{"compound": "KAsS2", "space_group": "C2/c", "method": "DD-r2SCANH with spin-orbit coupling", "DD-r2SCANH minimum direct gap minus fundamental gap [eV]": 0.10}